At the PBEsol+DMFT level, WMoSi3C5 (R3m, #160) shows a highest long-lived on-site d-electron moment in the paramagnetic (PM) phase of 0.152 μ_B, a maximum equal-time d-shell moment of 1.741 μ_B and a quasiparticle mass enhancement factor m*/mb of 1.057. According to PBEsol+DMFT, CdNiSnSe4 (I-4, #82) (remark: not the ground state) has a highest long-lived on-site d-electron moment in the paramagnetic (PM) phase of 0.785 μ_B, a maximum equal-time d-shell moment of 1.138 μ_B and a quasiparticle mass enhancement factor m*/mb of 1.738. At the PBEsol+DMFT level, TiSi4C5 (I-4m2) shows a highest long-lived on-site d-electron moment in the paramagnetic (PM) phase of 0.036 μ_B and a maximum equal-time d-shell moment of 1.442 μ_B. At the PBEsol+DMFT level, VAl (Cmmm, #65) shows a highest long-lived on-site d-electron moment in the paramagnetic (PM) phase of 0.276 μ_B, a maximum equal-time d-shell moment of 1.877 μ_B and a quasiparticle mass enhancement factor m*/mb of 1.329. At the PBEsol+DMFT level, TiSnSeTe3 (P3m1, #156) shows a highest long-lived on-site d-electron moment in the paramagnetic (PM) phase of 0.186 μ_B, a maximum equal-time d-shell moment of 1.550 μ_B and a quasiparticle mass enhancement factor m*/mb of 1.081. At the PBEsol+DMFT level, Rb2RuClBr5 (I4mm, #107) (keeping the Cs2RuClBr5 lattice) shows a highest long-lived on-site d-electron moment in the paramagnetic (PM) phase of 1.749 μ_B and a maximum equal-time d-shell moment of 2.141 μ_B. At the PBEsol+DMFT level, Co3Ga2Ge (Cmmm, #65) shows a highest long-lived on-site d-electron moment in the paramagnetic (PM) phase of 0.320 μ_B, a maximum equal-time d-shell moment of 1.379 μ_B and a quasiparticle mass enhancement factor m*/mb of 1.612. According to PBEsol+DMFT, MgVO3 (Cmcm, #63) (ε_[001] = -2%, uniaxial) has a highest long-lived on-site d-electron moment in the paramagnetic (PM) phase of 1.008 μ_B and a maximum equal-time d-shell moment of 1.583 μ_B.